DFT results

When gaseous HfCl3(OMe) (name: trichloro(methoxo)hafnium) is calculated with binary-encounter-Bethe (BEB) theory on Hartree-Fock orbitals with an ωB97M-V threshold (remark: not checked against measurements; Hartree-Fock's electronic state may differ from DFT's), the 100 eV total electron ionisation (EI) cross-section is 16.0 Å², the 200 eV total electron ionisation (EI) cross-section is 12.8 Å², the 500 eV total electron ionisation (EI) cross-section is 7.52 Å² and the 1000 eV total electron ionisation (EI) cross-section is 4.56 Å².
We ran transition-state theory on PBE0-D3(BJ) on r2SCAN+rVV10 geometries on one He atom in methylated silica glass (SiCOH) with three Si atoms per methyl group (simulation cell Si30C10O55H30) (remark: not checked against measurements; the glass is a bond-switching model; uncertain by an order of magnitude or more; a real film may be far more permeable; in some cells the top is approximate, as no saddle converged, or what the saddle joins is unconfirmed) and found that its base-10 logarithm of the dilute-gas permeability P in mol/(m s Pa) at 25 °C, median across 5 cells is -14.9, its base-10 logarithm of the dilute-gas permeability P in mol/(m s Pa) at 200 °C, median across 5 cells is -14.1 and its base-10 logarithm of the dilute-gas permeability P in mol/(m s Pa) at 400 °C, median across 5 cells is -13.6.
We ran r2SCAN+rVV10 on P42/nmc tetragonal HfO2, Bi on 12.5% of cation sites, compensating O vacancies on 3.12% of O sites (stress-free, one quasi-random Hf28Bi4O62 cell) (remark: not checked against measurements; the tetragonal cell is distorted, and is tetragonal only on average) and found that its computed band gap (counting any defect levels) is 3.7 eV.
When the reaction ZnEt2 → ZnEt* + Et* (ZnEt2 = diethylzinc) on pristine TiN(100) (1.16 nm² cell) is calculated with RPBE//r2SCAN+rVV10 (remark: r2SCAN+rVV10 missed its lab check on barriers), the reaction barrier from the adsorbed state is 1.20 eV and the transition-state energy relative to the separated reactants is 1.54 eV.
We ran r2SCAN+rVV10 on SiH3(NMe2) adsorbed on W(110), with half a layer of O in threefold hollows (2×1) (coverage 0.88 per nm², intact) (remark: partly dissociated, with a bond stretched by over 18%; at best metastable, as a reacted form is lower in r2SCAN+rVV10) and found that its length of the shortest adsorbate-to-surface Si-W bond is 2.52 angstrom, its length of the shortest adsorbate-to-surface H-W bond is 1.83 angstrom, its maximum adsorption-induced Si–H bond length change is 0.306 angstrom, its maximum adsorption-induced Si–N bond length change is 0.024 angstrom and its maximum adsorption-induced C–N bond length change is 0.012 angstrom.
We ran DFT (LDA) on Sr-doped antipolar orthorhombic Pbca Hf0.5Zr0.5O2 with 3.12% Sr on the cation sites and 1.56% charge-compensating O vacancies on the O sites (stress-free, one quasi-random Zr16Hf15SrO63 cell) (remark: not checked against measurements) and found that its relative energy with respect to the ferroelectric Pca2_1 phase is -14.4 meV per formula unit.
When a layer stack of Si3N4 on the (111) surface of silicon (interface 2) is calculated with DFT-HSE06 (remark: one small model of the interface; this method missed its lab check), the valence-band offset between Si and amorphous Si3N4, positive when the Si VBM is higher is 1.31 eV and the height of the amorphous Si3N4 conduction band edge above that of Si is 2.01 eV.
We ran ωB97M(2)//PBE0-D3(BJ) on the gas-phase reaction SeF2 → SeF + F and found that its bond strength as the dissociation enthalpy at T = 298 K is 349.0 kJ mol⁻¹.
When one F atom on free-standing monolayer h-BN with a divacancy is calculated with RPBE-D3(0) on r2SCAN+rVV10 geometries (remark: barely checked against measurements), the E_ads at the preferred site (vs. isolated atom, > 0 if bound) is 5.82 eV, the energy relative to ½ F2 (at its deepest site) is -4.84 eV and the energy relative to an adatom on the pristine sheet (at its deepest site) is -4.02 eV.
We ran HSE06 on r2SCAN geometries on an O atom (neighbours Ga at 1.83 Å (which has 3 O), Ga at 1.92 Å (5 O), Zn at 1.92 Å (4 O); 3.72 Å from the defect) at an O vacancy holding one H (charge 0; as H on metal; the missing O was bonded to 1 Ga and 2 Zn; nearest metals Zn at 1.9 Å, Ga at 1.9 Å, Zn at 2.2 Å, Ga at 2.8 Å and Zn at 2.9 Å) in amorphous InGaZnO4 (remark: not checked against measurements; a learned potential made the glass; the structure isn't a minimum in HSE06; this form is never the stable one in HSE06) and found that its ¹⁷O isotropic hfcc is -33.6 MHz, its ¹⁷O hyperfine coupling A_xx (smallest-magnitude principal value) is -18.8 MHz, its intermediate-magnitude ¹⁷O A-tensor principal component is -19.4 MHz and its oxygen-17 principal hyperfine parameter A of largest magnitude is -62.6 MHz.
When cyclo[CH2CH2CH2CH2CH2CH2CH2CH2] adsorbed on Si-terminated PtSi(011) (axes b < a < c) is calculated with optB88-vdW//rev-vdW-DF2 (remark: the same calculation in rev-vdW-DF2 missed its lab check on binding energies), the harmonic ΔG_ads at 200 °C, 10 Pa is 0.49 eV, the harmonic ΔG_ads at 300 °C, 10 Pa is 0.73 eV and the harmonic ΔG_ads at 400 °C, 10 Pa is 0.97 eV.
When MoCl5 adsorbed on a full inhibitor layer of ethanol (bound by EtOH + OH* → C2H5O* + H2O; 5.9 per nm²) on amorphous HfO2 with 6.7 OH per nm² (1.19 nm² cell, gas at 10 Pa) is calculated with transition-state theory on rev-vdW-DF2//r2SCAN+rVV10 (remark: not checked against measurements; one patch of a glass that a learned potential made; with estimated vibrations), the log10(θ) at adsorption-desorption equilibrium for the intact molecule, 400 °C, reactions ignored is -8.9.